## tetragonal strontium indium selenide (SrIn2Se4) in I422, no. 97
r2SCAN+D3(BJ) results
remark: without LO-TO splitting
highest zone-center phonon frequency: 248 cm-1

## trigonal magnesium cadmium mercury sulfide (MgCd3Hg2S6) in P3m1, no. 156, +0.8% strain applied along the [11-20] axis
PBEsol results
remark: without LO-TO splitting
highest zone-center phonon frequency: 356 cm-1

## trigonal ordered Cd0.2Zn0.8Te in P3m1, no. 156
PET-OMat-S (machine-learned potential) results
remark: without LO-TO splitting
highest zone-center phonon frequency: 187 cm-1

## monoclinic CuAgGeS2Te in Cm, no. 8, -1.5% (010) biaxial strain
r²SCAN results
remark: without LO-TO splitting
highest zone-center phonon frequency: 391 cm-1

## In2AlN3 in P3m1, -2% biaxial strain in the (0001) plane
r²SCAN results
remark: without LO-TO splitting
highest zone-center phonon frequency: 774 cm-1

## tetragonal lanthanum cobalt gallium antimonide (La2CoGaSb) in P4/mmm, no. 123
MACE-MPA-0 (machine-learned potential) results
remark: without LO-TO splitting
highest zone-center phonon frequency: 296 cm-1

## CdSiN2 in I-42d
r2SCAN+D3(BJ)-ATM results
remark: without LO-TO splitting
highest zone-center phonon frequency: 928 cm-1

## rhombohedral ordered Mg0.4Cd0.6S0.2Se0.8 in R3m, no. 160, +0.75% (0001) biaxial strain
r²SCAN results
remark: without LO-TO splitting
highest zone-center phonon frequency: 327 cm-1